When a-Ti₀.₄₂Bi₀.₃₃Nb₀.₂₅O₁.₉₆ is calculated with r²SCAN with HSE06's shift (remark: a learned potential made the glass), the calculated Tauc-plot optical bandgap is 3.785 eV and the refractive index at a wavelength of 633 nm is 2.356. When amorphous Ge12Sb11Te77 is calculated with r²SCAN with HSE06's shift (remark: a learned potential made the glass; this method failed a lab check: Tauc gap, between like materials), the calculated Tauc-plot optical bandgap is 0.488 eV. When amorphous silicon calcium oxynitride (Si₀.₈₂Ca₀.₁₈O₀.₅₂₈N₀.₈₆₁) is calculated with r²SCAN with HSE06's shift (remark: a learned potential made the glass), the calculated Tauc-plot optical bandgap is 4.846 eV and the refractive index at a wavelength of 633 nm is 1.871. We ran r²SCAN with HSE06's shift on a-In₀.₇₈Sn₀.₁₂W₀.₁O₁.₇₁ (remark: a learned potential made the glass) and found that its calculated Tauc-plot optical bandgap is 2.764 eV and its refractive index at a wavelength of 633 nm is 2.120. When a-Si₀.₅₂B₀.₄₈O₁.₇₆ is calculated with r²SCAN with HSE06's shift (remark: a learned potential made the glass), the calculated Tauc-plot optical bandgap is 8.289 eV and the refractive index at a wavelength of 633 nm is 1.464. We ran r²SCAN with HSE06's shift on a-Si₀.₈₅Al₀.₁₅O₁.₉₃ (remark: a learned potential made the glass) and found that its calculated Tauc-plot optical bandgap is 7.245 eV and its refractive index at a wavelength of 633 nm is 1.486. When a-Ta₀.₈₃Ba₀.₁₇O₂.₂₄ is calculated with r²SCAN with HSE06's shift (remark: a learned potential made the glass), the calculated Tauc-plot optical bandgap is 4.856 eV and the refractive index at a wavelength of 633 nm is 2.005. When a-S₀.₄Sb₀.₃₃Ge₀.₂₇ is calculated with r²SCAN with HSE06's shift (remark: a learned potential made the glass; this method failed a lab check: Tauc gap, between like materials), the calculated Tauc-plot optical bandgap is 0.588 eV.